Calculated properties

Calculations on phosphorus on the oxygen site (PO) in c-In₂O₃ (charge +2, spin 1/2, about C1 symmetry, nucleus: In with 5 O at 2.09 to 2.22 Å and 1 P at 2.64 Å, 2.64 Å from the atom with the most spin) with PBEsol on HSE06 geometries (remark: this charge is never the stable one) yield a quadrupole coupling eQVzz/h of ¹¹⁵In of 126 MHz and a net spin on the atom (in its Voronoi cell) of 0.026 electrons. With PBEsol on HSE06 geometries, we obtain for tungsten on the indium site complexed with an interstitial fluorine atom (W_{In}–Fᵢ) in InGaZnO₄ in P2/m, monoclinic (Ga and Zn ordered in rows, charge +1, spin 1/2, on the In site with 6 O at a mean 2.19 Å, about Cs symmetry, nucleus: In with 6 O at 2.14 to 2.24 Å, 3.31 Å from the atom with the most spin, mean of 2 alike) (remark: sensitive to the k-mesh) a quadrupole coupling eQVzz/h of ¹¹⁵In of 186 MHz and a net spin on the atom (in its Voronoi cell) of 0.034 electrons.